First-principles data

Within PBE0-D3(BJ), gaseous LaF is found to have an E(S = 1) − E(S = 0) of 1.7 kJ mol⁻¹.

gaseous RuO(N(CH3)2)F3 was studied in ωB97M-V//ωB97X-D3(BJ), where its spin-splitting energy E(S = 1) − E(S = 0) equals 26.8 kJ mol⁻¹.

Within PBE0-D3(BJ), gaseous Ni(Me-amd)2 (Me-amd: N,N'-dimethylacetamidinate) is found to have an energy of the triplet relative to the singlet of 21.9 kJ/mol.

gaseous CoCl(CO)4 was studied in PBE0-D3(BJ) (remark: a ground state's spin is unsure), where its E(S = 1) − E(S = 0) equals 33.0 kJ mol⁻¹.

gaseous Ni(CH2CHCH2)Cl was studied in r2SCAN-D4//ωB97X-D3(BJ), where its spin-splitting energy E(S = 1) − E(S = 0) equals 55.9 kJ mol⁻¹.

gaseous Ru(PF3)3 was studied in r2SCAN-D4//PBE0-D3(BJ) (remark: a ground state's spin is unsure), where its E(S = 1) − E(S = 0) equals 3.6 kJ mol⁻¹.

gaseous Ru(N(CH3)2)Cl3 was studied in PBE0-D3(BJ)//ωB97X-D3(BJ), where its spin-splitting energy E(S = 1) − E(S = 0) equals 22.6 kJ mol⁻¹.

Within ωB97M(2)//PBE0-D3(BJ), gaseous [W(NMe2)5]2 (remark: a ground state's spin is unsure) is found to have an E(S = 1) − E(S = 0) of 0.0 kJ mol⁻¹.

gaseous RuO(chd)(CO)2 (chd: 1,3-cyclohexadiene) was studied in PBE0-D3(BJ)//ωB97X-D3(BJ) (remark: a species has a lower, rearranged form), where its spin-splitting energy E(S = 1) − E(S = 0) equals 41.6 kJ mol⁻¹.

gaseous NiMe2(tmeda) (tmeda: tetramethylethylenediamine) was studied in ωB97M(2)//PBE0-D3(BJ), where its E(S = 1) − E(S = 0) equals 135.4 kJ mol⁻¹.

gaseous WO2 was studied in PW6B95-D3(BJ)//ωB97X-D3(BJ) (remark: spin-contaminated), where its spin-splitting energy E(S = 1) − E(S = 0) equals 18.5 kJ mol⁻¹.

Within ωB97M-V//PBE0-D3(BJ), gaseous TaCl3 (remark: spin-contaminated; a ground state's spin is unsure) is found to have an E(S = 1) − E(S = 0) of 8.2 kJ mol⁻¹.